DD-r²SCAN gives the (Cl_O–Sc_Zr) defect complex in monoclinic zirconium dioxide in P2_1/c (energetically preferred configuration in each charge state) (remark: not checked against measurements) an Ω_rel for q = -1 with EF at the valence-band maximum of 6.8 Å3 and a relaxation volume ΔV_rel of the -1 charge state, Fermi energy at the conduction band edge of 6.5 Å3.
r²SCAN gives K_i in c-boron nitride (in the most stable geometry along its diffusion pathway) (remark: a rival form or path lies close; not checked against measurements) an Ω_rel for q = +1 with EF at the valence-band maximum of 19.5 Å3 and a relaxation volume ΔV_rel of the +1 charge state, Fermi energy at the conduction band edge of 20.0 Å3.
DD-r²SCAN predicts that the (Li_Ga–H_i) defect complex in gallium nitride (GaN) (energetically preferred configuration in each charge state) (remark: not checked against measurements) has an Ω_rel for q = +1 with EF at the valence-band maximum of 6.3 Å3, a relaxation volume ΔV_rel of the +1 charge state, Fermi energy at the conduction band edge of 12.3 Å3, a dE_f/dε_∥ ((001) biaxial strain, tension positive, charge state +1, EF = E_VBM) of -142 meV/%, a lowest slope of formation energy vs. tensile strain among defect orientations, uniaxial stress along [100], charge +1, Fermi level at the valence band maximum of -52 meV/% and a formation energy change per unit tensile strain under [100] uniaxial stress, highest value over orientations, q = +1, EF at the valence band maximum of -46 meV/%.
DD-r²SCAN gives the (C_P–S_P) defect complex in indium phosphide (InP) (energetically preferred configuration in each charge state) a relaxation volume in charge state 0 of -20.5 Å3, a lowest (most negative or least positive) strain derivative of the formation energy among defect orientations, (001) biaxial tension, q = 0 of 78 meV/%, a maximum dE_f/dε over defect orientations for biaxial tensile strain in the (001) plane, charge state 0 of 85 meV/%, a strain derivative of the defect formation energy for uniaxial stress along [110] (tensile strain positive), charge state 0, minimum over defect orientations of 35 meV/% and a strain sensitivity of the defect formation energy under [110] uniaxial tensile stress, signed maximum over orientations (q = 0) of 43 meV/%.
HSE06 gives the (C_Si–Zr_Si) defect complex in alpha-quartz silica (energetically preferred configuration in each charge state) (remark: not checked against measurements) an Ω_rel for q = +1 with EF at the valence-band maximum of 17.7 Å3 and a relaxation volume ΔV_rel of the +1 charge state, Fermi energy at the conduction band edge of 34.5 Å3.
HSE06 gives interstitial Br in zinc-blende GaAs in F-43m (in the lowest form on its migration path) (remark: the same calculation in r2SCAN missed its lab check) an Ω_rel for q = +1 with EF at the valence-band maximum of 30.8 Å3 and a relaxation volume ΔV_rel of the +1 charge state, Fermi energy at the conduction band edge of 49.6 Å3.
HSE06 gives Pt_i in bromellite (beryllium oxide) (in the most stable geometry along its diffusion pathway) (remark: a rival form or path lies close; not checked against measurements) a relaxation volume in charge state 0 of 25.5 Å3.
HSEsol gives the (Li_Mg–Na_Mg) defect complex in magnesium oxide (MgO) (energetically preferred configuration in each charge state) (remark: not checked against measurements) an Ω_rel for q = -1 with EF at the valence-band maximum of 5.7 Å3 and a relaxation volume ΔV_rel of the -1 charge state, Fermi energy at the conduction band edge of -4.4 Å3.